Simulation summary

Cl at the Σ7 (0001) twist grain boundary in hcp Ru (one solute atom per 1.33 nm²) was studied in r²SCAN (remark: only its sign was checked against measurements), where its Δ(2γ_int) per solute atom in the Rice-Wang model, solute at its most stable site on either fracture surface (negative = embrittling) equals -5.07 eV and its change in work of separation per area, solute in the most favourable surface site on either side of the fracture equals -0.61 J/m².